{"compound": "C dangling bond (backed by three Si, a C adatom over a second-layer C) with added H near the interface of SiO2 on the polar faces of 4H-SiC (model 2)", "system": "0.4 Å into the amorphous SiO2 from interface 1, the Si face, (0001), of 4H-SiC against SiO2", "method": "HISS", "remark": "one site in one model; a lower structure may be missing; the same calculation in HSE06 missed its lab check", "passivation reaction energy referenced to H2 molecules, with the Fermi level at midgap of 4H-SiC (negative = exothermic) [eV]": -1.40}
{"compound": "oxygen vacancy with 2 incorporated hydrogen atoms near the interface of amorphous HfO2 on amorphous In2O3", "system": "6.5 Å into the amorphous In2O3 from interface 1", "method": "r²SCAN", "remark": "one site in one model; a lower structure may be missing; the passivant doesn't stay bonded at the defect; a nearby site is lower; a lower state of another sort isn't counted; includes a wider rearrangement of the stack; an unsure charge correction; not checked against measurements", "passivation reaction energy referenced to H2 molecules, with the Fermi level at mid-gap of amorphous In2O3 (negative = exothermic) [eV]": -4.39}
{"compound": "regular Si-Si bond with added H near the interface of nitrided SiO2 on Si(001)", "system": "1.2 Å into the Si from interface 1", "method": "r²SCAN", "remark": "one site in one model; not checked against measurements", "energy change on passivation, with atoms exchanged with H2 molecules and the Fermi level at the centre of the silicon band gap (negative if energy is released) [eV]": 0.53}
{"compound": "Si dangling bond (backed by two O and one Si) with added H near the interface of SiO2 on Si0.75Ge0.25(110) strained to Si", "system": "1.4 Å into the amorphous SiO2 from interface 1", "method": "r²SCAN", "remark": "one site in one model; a lower structure may be missing; the same calculation in HSE06 missed its lab check", "E_pass (vs. H2 molecules, E_F at Si0.75Ge0.25 midgap, exothermic if negative) [eV]": -1.48}
{"compound": "an O vacancy with added H near the interface of amorphous HfO2 on amorphous InGaZn4O7", "system": "0.1 Å into the amorphous InGaZn4O7 from interface 2", "method": "HSE", "remark": "one site in one model; a lower structure may be missing; the passivant doesn't stay bonded at the defect; includes a wider rearrangement of the stack; its depth differs with its charge; not checked against measurements", "passivation reaction energy referenced to H2 molecules, with the Fermi level at mid-gap of amorphous InGaZn4O7 (negative = exothermic) [eV]": -2.09}
{"compound": "V_O–H complex near the a-Al2O3/bixbyite In2O3(001) interface", "system": "2.4 Å into the bixbyite In2O3 from interface 1", "method": "HSE", "remark": "one site in one model; the passivant doesn't stay bonded at the defect; its depth differs with its charge; not checked against measurements", "defect passivation energy for atom exchange with H2 molecules at a mid-gap Fermi level in bixbyite-type In2O3 (negative when exothermic) [eV]": -1.48}
{"compound": "oxygen vacancy with 2 incorporated hydrogen atoms near the interface of amorphous Al2O3 on amorphous InGaZnO4", "system": "0.2 Å into the amorphous InGaZnO4 from interface 1", "method": "r²SCAN", "remark": "one site in one model; a lower structure may be missing; the passivant doesn't stay bonded at the defect; an unsure charge correction; its depth differs with its charge; not checked against measurements", "passivation reaction energy referenced to H2 molecules, with the Fermi level at mid-gap of amorphous InGaZnO4 (negative = exothermic) [eV]": -2.26}
{"compound": "Al_In + H near the interface of amorphous HfO2 on amorphous In3GaZn2O8", "system": "1.5 Å into the amorphous In3GaZn2O8 from interface 1", "method": "r²SCAN", "remark": "one site in one model; the passivant doesn't stay bonded at the defect; its depth differs with its charge; not checked against measurements", "passivation reaction energy referenced to H2 molecules, with the Fermi level at mid-gap of amorphous In3GaZn2O8 (negative = exothermic) [eV]": -1.64}
{"compound": "Si_Ga + H near the interface of amorphous SiO2 on amorphous InGaZnO4", "system": "2.5 Å into the amorphous InGaZnO4 from interface 1", "method": "HISS", "remark": "one site in one model; not checked against measurements", "passivation reaction energy referenced to H2 molecules, with the Fermi level at mid-gap of amorphous InGaZnO4 (negative = exothermic) [eV]": -1.60}
{"compound": "an N dangling bond (backed by three Al) with added H near the interface of Al2O3 on Al0.25Ga0.75N(0001)", "system": "1.3 Å into the Al0.25Ga0.75N from interface 2, the N face, (000-1), of Al0.25Ga0.75N against Al2O3", "method": "HISS", "remark": "one site in one model; a lower structure may be missing; not checked against measurements", "E_pass (vs. H2 molecules, E_F at Al0.25Ga0.75N midgap, exothermic if negative) [eV]": -2.25}
{"compound": "oxygen vacancy with 2 incorporated hydrogen atoms near the interface of amorphous Al2O3 on amorphous In3GaZn2O8", "system": "5.2 Å into the amorphous Al2O3 from interface 1", "method": "r²SCAN", "remark": "one site in one model; a nearby site is lower; a lower state of another sort isn't counted; a lower structure may be missing; the passivant doesn't stay bonded at the defect; not checked against measurements", "passivation reaction energy referenced to H2 molecules, with the Fermi level at mid-gap of amorphous In3GaZn2O8 (negative = exothermic) [eV]": -1.16}
{"compound": "oxygen vacancy with 2 incorporated hydrogen atoms near the interface of amorphous Al2O3 on amorphous InGa3Zn2O8", "system": "4.9 Å into the amorphous InGa3Zn2O8 from interface 1", "method": "HISS", "remark": "one site in one model; a lower structure may be missing; the passivant doesn't stay bonded at the defect; a nearby site is lower; a lower state of another sort isn't counted; includes a wider rearrangement of the stack; an unsure charge correction; not checked against measurements", "passivation reaction energy referenced to H2 molecules, with the Fermi level at mid-gap of amorphous InGa3Zn2O8 (negative = exothermic) [eV]": -3.69}
{"compound": "V_O with added H near the a-Al2O3/a-InGaZn4O7 interface", "system": "1.0 Å into the amorphous InGaZn4O7 from interface 1", "method": "HSE", "remark": "one site in one model; a lower structure may be missing; the passivant doesn't stay bonded at the defect; includes a wider rearrangement of the stack; its depth differs with its charge; not checked against measurements", "passivation reaction energy referenced to H2 molecules, with the Fermi level at mid-gap of amorphous InGaZn4O7 (negative = exothermic) [eV]": -1.20}
{"compound": "Si dangling bond (backed by three N) with added H near the interface of SiO2 on Si3N4 (model 2)", "system": "2.3 Å into the amorphous Si3N4 from interface 1", "method": "HSE", "remark": "one site in one model; a lower structure may be missing; not checked against measurements", "passivation reaction energy referenced to H2 molecules, with the Fermi level at mid-gap of amorphous Si3N4 (negative = exothermic) [eV]": -1.78}
{"compound": "As dangling bond (backed by one Al, one Ga and one In) with added H near the interface of Al2O3 on As-terminated In0.5Ga0.5As(001)", "system": "1.1 Å into the In0.5Ga0.5As from interface 1, the upper As-terminated (001) face of In0.5Ga0.5As against Al2O3", "method": "r²SCAN", "remark": "one site in one model; a lower structure may be missing; not checked against measurements", "E_pass (vs. H2 molecules, E_F at In0.5Ga0.5As midgap, exothermic if negative) [eV]": -0.31}
{"compound": "V_O with added H near the a-HfO2/a-InGa3Zn2O8 interface", "system": "2.0 Å into the amorphous HfO2 from interface 1", "method": "HISS", "remark": "one site in one model; includes a wider rearrangement of the stack; a lower structure may be missing; the passivant doesn't stay bonded at the defect; not checked against measurements", "passivation reaction energy referenced to H2 molecules, with the Fermi level at mid-gap of amorphous InGa3Zn2O8 (negative = exothermic) [eV]": -2.76}